Calculated properties

InGaSe2, sheet; MACE-MPA-0 (machine-learned potential); lowest optical phonon at the zone centre (negative if imaginary) 48.93 cm⁻¹
MgCdZn₂O₄ (magnesium cadmium zinc oxide) (P3m1); GGA-PBEsol; lowest optical phonon at the zone centre (negative if imaginary) 46.49 cm⁻¹
NaFeN (P63mc); PET-OMat-S+D3(BJ) (machine-learned potential); lowest optical phonon at the zone centre (negative if imaginary) 54.78 cm⁻¹
ordered Ga₀.₅Sc₀.₅N (P3m1); MACE-MPA-0 (machine-learned potential); lowest optical phonon at the zone centre (negative if imaginary) 119.5 cm⁻¹
BaGa2H2 (P-3m1), +1.5% uniaxial strain along [0001]; r²SCAN; lowest optical phonon at the zone centre (negative if imaginary) 94.88 cm⁻¹
ordered GaP₀.₅As₀.₅ (P3m1); GFN1-xTB (tight binding); lowest optical phonon at the zone centre (negative if imaginary) 44.87 cm⁻¹
W₂MoSi₆ (tungsten molybdenum silicide) (C222), -0.75% biaxial strain in the (001) plane; GGA-PBEsol; lowest optical phonon at the zone centre (negative if imaginary) 156.5 cm⁻¹
HfSiC2 (R3m); PET-OMat-S (machine-learned potential); lowest optical phonon at the zone centre (negative if imaginary) 127.6 cm⁻¹
intermetallic YPdSn (F4̄3m); GGA-PBEsol; lowest optical phonon at the zone centre (negative if imaginary) 128.0 cm⁻¹
RbPb2PBr2 (P-6m2), +2% biaxial strain in the (0001) plane, other dimensions held; GGA-PBE; lowest optical phonon at the zone centre (negative if imaginary) 25.52 cm⁻¹
CaHgOS (P63mc), +1.6% biaxial strain in the (0001) plane; r²SCAN; lowest optical phonon at the zone centre (negative if imaginary) 14.38 cm⁻¹
CaSrSn2O6 (P4/mmm); LDA; lowest optical phonon at the zone centre (negative if imaginary) -136.7 cm⁻¹
Li3PS4 (I-42m), -2% uniaxial strain along [110]; GGA-PBEsol; lowest optical phonon at the zone centre (negative if imaginary) 89.04 cm⁻¹
AlTaO₄ (aluminum tantalum oxide) (I4̄m2); GGA-PBEsol; lowest optical phonon at the zone centre (negative if imaginary) 173.0 cm⁻¹; mean electronic relative permittivity 4.463; long-wavelength refractive index (mean over directions) 2.113; birefringence (extraordinary less ordinary index) 0.002
WC-type NV (P6̄m2), +3% uniaxial strain along [1-100], other dimensions held; GFN1-xTB (tight binding); lowest optical phonon at the zone centre (negative if imaginary) 358.6 cm⁻¹
RbSrBi (Imm2); PET-MAD-S 1.6 (machine-learned potential); lowest optical phonon at the zone centre (negative if imaginary) 30.50 cm⁻¹
ordered InSe₀.₂₅S₀.₇₅ (Pm); GGA-PBEsol; lowest optical phonon at the zone centre (negative if imaginary) 37.45 cm⁻¹; mean electronic relative permittivity 11.39; long-wavelength refractive index (mean over directions) 3.376
ordered Ge₀.₂₅Si₀.₇₅ (P6̄m2), +1.5% biaxial strain in the (11-20) plane, other dimensions held; PET-OMAD-S (machine-learned potential); lowest optical phonon at the zone centre (negative if imaginary) 64.10 cm⁻¹
Hf₂S (hafnium sulfide) (P6₃/mmc); GGA-PBE; lowest optical phonon at the zone centre (negative if imaginary) 76.59 cm⁻¹
Ba₂NbZrO₆ (barium niobium zirconium oxide) (P4/mmm); GGA-PBEsol; lowest optical phonon at the zone centre (negative if imaginary) 87.23 cm⁻¹
Cs₂S₃ (cesium sulfide) (Cmc2₁); LDA; lowest optical phonon at the zone centre (negative if imaginary) 34.56 cm⁻¹
AsB₄P₂Sb (Pmm2), -1% uniaxial strain along [001]; MACE-MPA-0 (machine-learned potential); lowest optical phonon at the zone centre (negative if imaginary) 107.4 cm⁻¹
ScSbSe2Te (R3m); PBE+D3(BJ); lowest optical phonon at the zone centre (negative if imaginary) 51.83 cm⁻¹
L10 FeNi (P4/mmm), -0.5% biaxial strain in the (001) plane; EAM (force field); lowest optical phonon at the zone centre (negative if imaginary) 197.8 cm⁻¹